First-principles data

α-quartz SiO2(0001), geminal silanol density 9.7 nm⁻², band of the O-H stretch of hydrogen-bonded OH bonded to Si (3 modes per cell) at the reacting site after the step O-H* + HfCl4 → O-HfCl3* + HCl, 1.4 nm² surface cell
functional: r2SCAN+rVV10
remark: such values missed their lab check in r2SCAN+rVV10; the product may have lower forms
ω_harm (intensity-weighted mean): 3348 cm⁻¹
harmonic frequency ω of the deuterated analog (D for H): 2445 cm⁻¹